First-principles data

Hf0.5Zr0.5O2 in the tetragonal P42/nmc structure with Ga replacing 6.25% of the cations and F replacing 3.12% of the anions, zero pressure, one Hf15Zr15Ga2O62F2 SQS by LDA (remark: the same calculation in r2SCAN+rVV10 missed its lab check; the cell is held, and may deform if free) → direction-averaged clamped-strain static permittivity 50.3, lowest eigenvalue of the clamped static dielectric tensor 19.6, second-largest principal static permittivity at constant strain 53.0, highest principal static relative permittivity at constant strain 78.4
monoclinic ZrO2 of space group P21/c doped with Ga (3.12% of cation sites) and Sc (3.12% of cation sites), compensated by vacancies on 1.56% of O sites, zero pressure, one Zr30GaScO63 SQS by r²SCAN → direction-averaged clamped-strain static permittivity 20.2, lowest eigenvalue of the clamped static dielectric tensor 17.2, second-largest principal static permittivity at constant strain 21.2, highest principal static relative permittivity at constant strain 22.3
La/Nb co-doped tetragonal Hf0.5Zr0.5O2 (P42/nmc) with 12.5% La and 12.5% Nb on the cation sites, zero pressure, one Hf12Zr12La4Nb4O64 SQS by LDA (remark: the same calculation in r2SCAN+rVV10 missed its lab check; the tetragonal cell is distorted, and is tetragonal only on average) → direction-averaged clamped-strain static permittivity 36.0, lowest eigenvalue of the clamped static dielectric tensor 26.2, second-largest principal static permittivity at constant strain 40.6, highest principal static relative permittivity at constant strain 41.3
tetragonal Hf0.5Zr0.5O2 (P42/nmc), in-plane lattice fixed to the polar phase's (011) plane at -3% biaxial strain, most stable orientation of this phase, one Hf16Zr16O64 special quasirandom structure by r²SCAN+rVV10 (remark: this method missed its lab check; the tetragonal cell is distorted, and is tetragonal only on average) → direction-averaged clamped-strain static permittivity 18.7, static εzz at fixed strain, z along the film normal and the fourfold axis at about 45° to z 14.9, lowest eigenvalue of the clamped static dielectric tensor 13.8, second-largest principal static permittivity at constant strain 20.2, highest principal static relative permittivity at constant strain 22.1
perovskite SrTiO3 with 1 substitutional W_Ti and 1 V_Sr in 4 formula units, most stable configuration found, fully relaxed, P1 symmetry, pseudocubic a ≤ b ≤ c, clamped single-domain values at 0 K by GGA-PBEsol (remark: the same calculation in r2SCAN+rVV10 missed its lab check; the cell is polar, so this may be a frozen ferroelectric's response; omits the quantum motion that keeps real SrTiO3 non-polar) → average static dielectric constant 142, total (electronic + ionic) dielectric constant along a 235, static permittivity in the b direction 126, static dielectric tensor component εcc 64.1
polar orthorhombic (Pca21) Hf0.5Zr0.5O2 with Sr on 6.25% of the cation sites and compensating vacancies on 3.12% of the O sites, (001) film at -2% biaxial strain, one quasi-random Hf15Zr15Sr2O62 cell by r²SCAN+rVV10 (remark: not checked against measurements) → direction-averaged clamped-strain static permittivity 21.9, static dielectric constant perpendicular to the film plane at constant strain 25.1, ε∞ (mean) 4.79, static k value along the long a-axis at fixed strain 19.3, b-axis static k value at fixed strain 21.3, static dielectric constant parallel to the polarization axis c at constant strain 25.1
vacancy-compensated In-doped Pca2₁ ZrO2, In on 6.25% of cation sites and vacancies on 1.56% of O sites, (111) film, biaxial strain ε = 0%, one quasi-random cation arrangement in a Zr30In2O63 cell by GGA-PBEsol (remark: not checked against measurements) → direction-averaged clamped-strain static permittivity 26.0, static dielectric constant perpendicular to the film plane at constant strain 25.7, ε∞ (mean) 5.46, static k value along the long a-axis at fixed strain 22.1, b-axis static k value at fixed strain 27.7, static dielectric constant parallel to the polarization axis c at constant strain 28.1
monoclinic (P21/c) HfO2 with Zn on 9.38% of the cation sites and compensating vacancies on 4.69% of the O sites, stress-free, one quasi-random Hf29Zn3O61 cell by r²SCAN+rVV10 → direction-averaged clamped-strain static permittivity 16.9, lowest eigenvalue of the clamped static dielectric tensor 14.9, second-largest principal static permittivity at constant strain 17.7, highest principal static relative permittivity at constant strain 18.0
perovskite-phase SrHfO3, (001) thin film at a biaxial misfit strain of +3%, Pnma symmetry, a ≤ b in pseudocubic notation, single-domain state at 0 K, mechanically clamped by LDA (remark: not checked against measurements) → average static dielectric constant 42.3, static dielectric constant εs normal to the film plane 25.5, total (electronic + ionic) dielectric constant along a 50.7, static permittivity in the b direction 50.7, static dielectric tensor component εcc 25.5
Lu- and Ta-codoped o-Hf0.5Zr0.5O2 (Pca2₁), Lu at 3.12% and Ta at 3.12% of the cation sublattice, zero pressure, one Hf15Zr15LuTaO64 SQS by HSE → direction-averaged clamped-strain static permittivity 22.9, static k value along the long a-axis at fixed strain 19.9, b-axis static k value at fixed strain 24.8, static dielectric constant parallel to the polarization axis c at constant strain 23.9
monoclinic HfO2, space group P21/c, with Al on 3.12% and V on 3.12% of cation sites, zero pressure, one Hf30AlVO64 SQS by r²SCAN+rVV10 → direction-averaged clamped-strain static permittivity 18.7, lowest eigenvalue of the clamped static dielectric tensor 15.1, second-largest principal static permittivity at constant strain 19.6, highest principal static relative permittivity at constant strain 21.3
t-phase Hf0.5Zr0.5O2 (P42/nmc) with 6.25% Ba (cation-site basis) and 3.12% compensating O vacancies (O-site basis), in-plane lattice fixed to the polar phase's (111) plane at -2% biaxial strain, most stable orientation of this phase, one Hf15Zr15Ba2O62 special quasirandom structure by GGA-PBEsol (remark: the same calculation in r2SCAN+rVV10 missed its lab check; the tetragonal cell is distorted, and is tetragonal only on average) → direction-averaged clamped-strain static permittivity 26.7, static εzz at fixed strain, z along the film normal and the fourfold axis at about 55° to z 27.2, lowest eigenvalue of the clamped static dielectric tensor 25.3, second-largest principal static permittivity at constant strain 26.8, highest principal static relative permittivity at constant strain 28.1
(Nb, N) co-substituted perovskite SrTiO3 (1 Nb on Ti sites and 1 N on O sites per 8 formula units), most stable configuration found, fully relaxed, P1 symmetry, pseudocubic a ≤ b ≤ c, clamped single-domain values at 0 K by LDA (remark: the same calculation in r2SCAN+rVV10 missed its lab check; a very soft mode makes the permittivity uncertain along one axis; the cell is polar, so this may be a frozen ferroelectric's response; omits the quantum motion that keeps real SrTiO3 non-polar) → average static dielectric constant 254, total (electronic + ionic) dielectric constant along a 300, static permittivity in the b direction 345, static dielectric tensor component εcc 117
perovskite SrTiO3 with 2 Y for Sr and 2 Al for Ti in 8 formula units, one quasi-random cell, stress-free, space group P1, pseudocubic axes a ≤ b ≤ c, single domain at 0 K and fixed strain by GGA-PBEsol (remark: the same calculation in r2SCAN+rVV10 missed its lab check; the cell is polar, so this may be a frozen ferroelectric's response; omits the quantum motion that keeps real SrTiO3 non-polar) → average static dielectric constant 83.4, total (electronic + ionic) dielectric constant along a 102, static permittivity in the b direction 78.0, static dielectric tensor component εcc 69.8
rutile-structured TiO2 with 2 yttrium substituted for titanium and 2 interstitially incorporated lithium per 8 formula units, lowest-energy configuration found, relaxed to zero stress, space group C2, ideal rutile axes with a ≤ b, single domain at 0 K and constant strain by LDA (remark: the same calculation in r2SCAN+rVV10 missed its lab check; functionals disagree over twofold along one direction; functionals disagree on how polar it is; the cell is polar, so this may be a frozen ferroelectric's response; undoped rutile TiO2 comes out much too soft) → average static dielectric constant 61.2, total (electronic + ionic) dielectric constant along a 35.4, static permittivity in the b direction 37.8, static dielectric tensor component εcc 111
perovskite cell of 8 SrTiO3 units with 3 of its titanium atoms replaced by hafnium, 1 SQS cell, unstressed, sp. gr. P1, apc ≤ bpc ≤ cpc, monodomain, 0 K, const. strain by r²SCAN+rVV10 with PBEsol's Born charges and ε∞ (remark: this method missed its lab check; the cell is polar, so this may be a frozen ferroelectric's response; omits the quantum motion that keeps real SrTiO3 non-polar) → average static dielectric constant 68.8, total (electronic + ionic) dielectric constant along a 75.4, static permittivity in the b direction 77.4, static dielectric tensor component εcc 53.5